DFT results

Q: What does PBEsol give for the band of the symmetric W-C stretch of C bonded to O and three W (mixed with the skeletal bend at C bonded to O and three W; one mode per cell) at the reacting site after the step Ru(dmbd)(CO)3 → Ru(dmbd)(CO)2* + CO* (dmbd = 2,3-dimethylbutadiene) on bare tungsten (110) substrate (1.1 nm² cell) (remark: such values missed their lab check in r2SCAN+rVV10; the product may have lower forms)?
A: The harmonic frequency ω is 536 cm^-1.

Q: What does r²SCAN+rVV10 give for the band of the up-and-down vibration of H bonded to three Ru (mixed with the in-plane vibration of H bonded to three Ru; 3 modes per cell) at the reacting site after the step SiH3* → SiH2* + H* (earlier: SiH4 dissociates at its bond to H) on bare ruthenium (0001) substrate (1.0 nm² cell) (remark: such values missed their lab check in r2SCAN+rVV10; other bonds also changed, which the equation doesn't show; the product may have lower forms)?
A: The mean harmonic wavenumber weighted by IR intensity is 1300 cm^-1 and the harmonic frequency with H replaced by D is 922 cm^-1.

Q: What does PBEsol give for the band of the antisymmetric deformation of CH3 bonded to Si (mixed with the umbrella of CH3 bonded to N; antisymmetric deformation of CH3 bonded to N; 5 modes per cell) at the reacting site after the step SiMe2(NMe2)2 → SiMe2(NMe2)* + NMe2* on bare α-Al2O3(0001) (1.4 nm² cell) (remark: such values missed their lab check in r2SCAN+rVV10; other bonds also changed, which the equation doesn't show; the product may have lower forms)?
A: The mean harmonic wavenumber weighted by IR intensity is 1383 cm^-1.

Task: estimate the r²SCAN+rVV10 result for the band of the symmetric C-H stretch of CH3 bonded to C (2 modes per cell) at the reacting site after the step AlMe2(OiPr) → AlMe(OiPr)* + Me* on bare molybdenum (110) substrate (1.1 nm² cell) (remark: such values missed their lab check in r2SCAN+rVV10; the product may have lower forms).
Answer: mean harmonic wavenumber weighted by IR intensity 3006 cm^-1, anharmonic wavenumber ν̃_anh (Morse approximation) 2874 cm^-1 and harmonic frequency with H replaced by D 2162 cm^-1

Q: What does r²SCAN+rVV10 give for the band of the Si-O stretch of OH bonded to Si (the lower in wavenumber of 2 such; one mode per cell) at the reacting site after the step O-SiMe3* + ZrCp(NMe2)3 → O-Zr(C5H5)(NMe2)2* + SiMe3(NMe2) (earlier: SiMe3(NMe2) binds at O-H and loses NMe2 as HNMe2) on SiO2(101) (α-cristobalite, 4.9 single silanols/nm²) (1.6 nm² cell) (remark: such values missed their lab check in r2SCAN+rVV10; the product may have lower forms)?
A: The harmonic frequency ω is 907 cm^-1 and the harmonic frequency with H replaced by D is 906 cm^-1.

Task: estimate the rev-vdW-DF2 result for the band of the scissor of NH2 bonded to Si (mixed with the scissor of NH2 bonded to Hf; scissor of NH2 bonded to Hf and Si; 4 modes per cell) at the reacting site after the step N-HfCl(NH2)2* + NH3 → N-Hf(NH2)3* + HCl (earlier: HfCl4 binds at N-H and loses Cl as HCl, then NH3 replaces the grafted group's Cl with NH2, releasing HCl (twice)) on β-Si3N4(0001) with 6.0 NH2 and 6.0 NH per nm² (1.5 nm² cell) (remark: such values missed their lab check in r2SCAN+rVV10; the product may have lower forms).
Answer: mean harmonic wavenumber weighted by IR intensity 1531 cm^-1

Q: What does PBEsol give for N incorporated on the S sublattice in 2H-tungsten disulfide [P6_3/mmc, hexagonal] (2H polytype, at the measured lattice, charge -1, C3v symmetry, local vibrational mode: the highest of 3)?
A: The harmonic frequency ω is 588 cm^-1.

Q: What does RPBE at r²SCAN's lattice give for a Si antisite on the Hf site adjacent to B incorporated on the Si sublattice in hafnium silicate (HfSiO4) [I4_1/amd, tetragonal] (charge -2, Cs symmetry, local vibrational mode: the highest of 3, in a phonon gap) (remark: its lab check passed, but had no case like this)?
A: The harmonic frequency ω is 826 cm^-1.

Q: What does PBEsol give for the band of the Si-O stretch of OH bonded to Si (mixed with the bend of OH bonded to Si; motion of the slab's own bonds; the lower in wavenumber of 2 such; 2 modes per cell) at the reacting site before the step O-H* + Hf(NMe2)4 → O-Hf(NMe2)3* + HNMe2 on Si0.5Ge0.5(100) with each dimer bearing OH at its Si end and H at its Ge end, on alternating sides from dimer to dimer along the row (1.2 nm² cell) (remark: one random arrangement of the alloy)?
A: The mean harmonic wavenumber weighted by IR intensity is 776 cm^-1.

Task: estimate the r²SCAN+rVV10 result for the band of the symmetric C-H stretch of CH3 bonded to Sn (2 modes per cell) at the reacting site after the step O-SnMe3* + H2O → O-SnMe2(OH)* + CH4 (earlier: SnMe4 binds at O-H and loses Me as CH4) on a-InGaZnO4 surface at a coverage of 6.9 OH/nm² (1.2 nm² cell) (remark: such values missed their lab check in r2SCAN+rVV10; one small patch, and a learned potential made the glass; the product may have lower forms).
Answer: mean harmonic wavenumber weighted by IR intensity 3023 cm^-1, anharmonic wavenumber ν̃_anh (Morse approximation) 2895 cm^-1 and harmonic frequency with H replaced by D 2163 cm^-1

Task: estimate the r²SCAN+rVV10 result for the band of the rock of CH3 bonded to N (mixed with the rock of CH3 bonded to C; rock of CH2 bonded to C and N; the higher in wavenumber of 2 such; one mode per cell) at the reacting site after the step Ge-H* + Hf(NEtMe)4 → Ge-NEtMe* + HfH(NEtMe)3 on Ge(100)-(2×1):H with one H bonded to each Ge of every dimer (1.3 nm² cell) (remark: the product may have lower forms).
Answer: harmonic frequency ω 1220 cm^-1

Q: What does HSE06 at r²SCAN's lattice give for an interstitial Co atom adjacent to B on a lattice site in diamond cubic silicon [Fd-3m, cubic] (charge 0, C3v symmetry, local vibrational mode: the highest of 2, mainly a stretch of Si-B)?
A: The harmonic wavenumber for a supercell of 64 lattice sites with single-k-point sampling is 644 cm^-1.